Calculated properties

When monoclinic Tl2KRbCl4 (space group P2/m) is calculated with r²SCAN, the formation enthalpy is -1.7 eV/atom.

When Sc2InAl3N6 (space group Pm) is calculated with PBEsol, the formation enthalpy is -1.2 eV/atom.

When LaRu2BGe2 (space group P4/mmm) is calculated with AM05, the formation enthalpy is -0.6 eV/atom.

We ran TM on orthorhombic Mg3HgTeSe3 (space group Amm2) and found that its formation enthalpy is -0.9 eV/atom.

We ran PBEsol on tetragonal Zr2BaNaO6 (space group P4/mmm) and found that its formation enthalpy is -2.9 eV/atom.

We ran TM on tetragonal RhZrTa4 (space group P4/mmm) and found that its formation enthalpy is -0.1 eV/atom.

When trigonal Zn2BeCdS4 (space group P3m1) is calculated with r2SCAN+D3(BJ), the formation enthalpy is -1.0 eV/atom.

We ran mBEEF on monoclinic AuCrSe4 (space group P2/m) and found that its formation enthalpy is -0.4 eV/atom.

We ran PBEsol on rhombohedral GaRbH (space group R-3m) and found that its formation enthalpy is -0.2 eV/atom.

We ran LDA on rhombohedral Cd7STe6 (space group R-3m) and found that its formation enthalpy is -0.3 eV/atom.

When tetragonal ordered Hf0.75Zr0.25H2 (space group I4/mmm) is calculated with OFR2, the formation enthalpy is -0.6 eV/atom.

We ran rMS-RPBEl on VAgSi2 (space group P4/mmm) and found that its formation enthalpy is 0.1 eV/atom.

We ran PBEsol on rhombohedral SnPbNa2Cl6 (space group R3) and found that its formation enthalpy is -1.4 eV/atom.

When Sc2CuGa3 (space group P3m1) is calculated with PBEsol, the formation enthalpy is -0.6 eV/atom.

When Td-WSe2 is calculated with rVV10, the formation enthalpy is -0.4 eV/atom. In experiments on WSe2 (P63/mmc), the formation enthalpy is -185.3 kJ/mol (298 K).

We ran r2SCAN+D3(BJ) on rhombohedral AlIn3P3Sb (space group R3m) (remark: doubtful: it includes the strain energy of another functional's geometry) and found that its formation enthalpy is -0.3 eV/atom.